a-SiO2 surface at a coverage of 4.1 OH/nm², band of the bend of CH bonded to two C and Hf (mixed with the C-C stretch of CH bonded to two C and Hf; the 4th highest in wavenumber of 6 such; 2 modes per cell) at the reacting site after the step O-H* + O-Hf(C5H5)(NMe2)2* → (O)2Hf(C5H5)(NMe2)* + HNMe2 (earlier: HfCp(NMe2)3 binds at O-H and loses NMe2 as HNMe2), 1.5 nm² per periodic cell; rev-vdW-DF2 (remark: such values missed their lab check in r2SCAN+rVV10; one small patch, and a learned potential made the glass; the product may have lower forms); intensity-weighted mean harmonic frequency 1007 cm-1
amorphous HfO2 with 6.7×10¹⁴ OH/cm², reaction WCl5 → WCl4* + Cl*, surface cell area 1.19 nm², p = 10 Pa; transition-state theory on r²SCAN+rVV10 (remark: this method missed its lab check on sticking probabilities; a higher saddle may lie on the way; one patch of a glass that a learned potential made; other bonds change too); log kb (base 10, backward reaction, s⁻¹) at 250 °C 3.9
amorphous form of InGaZnO4, O atom (bonded to 1 In and 2 Ga; 2.30 Å from the defect) at interstitial H (charge -1; as a hydroxyl; nearest metals Ga at 2.4 Å, Ga at 2.5 Å, Zn at 2.8 Å, Ga at 2.9 Å and Ga at 3.1 Å); r²SCAN (remark: not checked against measurements; a learned potential made the glass; metals trap two of the electrons, and in HSE06 such forms are almost never as stable as charge +1; without the cell's charged background, about 0.2 eV higher per unit of positive charge; with the core hole its sign may differ); initial-state O 1s core-level binding energy shift relative to the O average in the defect-free film -0.06 eV; initial-state O 1s core-level shift (CLS) from the same atom's binding energy in the pristine structure 0.06 eV
H/Si(100) at a coverage of 13.5 nm⁻² (substrate initially bare with p(2×2) buckled dimers), recoil ejection of SiH3 from the surface, single 3.858 eV recoil event, entire SiH3 fragment knocked perpendicularly away from the surface, initially held by 1 Si–Si bond with its Si atom 0.90 Å lower than the highest atom, lateral cell area 1.18 nm², 0 K; r²SCAN molecular dynamics; force pulling the SiH3 fragment back toward the surface at 10.62 fs 2.03 eV/Å; force pulling the SiH3 fragment back toward the surface at 23.44 fs 1.99 eV/Å; force pulling the SiH3 fragment back toward the surface at 38.84 fs 1.69 eV/Å; force pulling the SiH3 fragment back toward the surface at 63.04 fs 0.86 eV/Å; force pulling the SiH3 fragment back toward the surface at 96.04 fs 0.24 eV/Å
bond scission of adsorbed CH3CH2CH that gives CH3CH2C* and H* on ruthenium (10-15); harmonic transition-state theory on optB88-vdW//rev-vdW-DF2 (remark: the same calculation in rev-vdW-DF2 missed its lab check on barriers); 200 °C forward rate constant, log10(k/s⁻¹) 11.1; 300 °C forward rate constant, log10(k/s⁻¹) 11.4; 400 °C forward rate constant, log10(k/s⁻¹) 11.6; common logarithm of the rate constant of the back reaction in s⁻¹ per site, at 300 °C and unit coverages 5.9